Computed values

[r2SCAN meta-GGA] amorphous InGaZnO4, O atom (bonded to 3 In; 3.29 Å from the defect) at an O vacancy holding one H (charge -1; as H on metal; the missing O was bonded to 3 In and 1 Zn; nearest metals Zn at 1.6 Å, In at 2.0 Å, In at 2.3 Å, In at 2.5 Å and Ga at 3.6 Å) (remark: such values missed their lab check; a learned potential made the glass; metals trap two of the electrons, and in HSE06 such forms are almost never as stable as charge +1): quadrupole coupling C_Q of ¹⁷O = 4.73 MHz, field-gradient asymmetry η = 0.27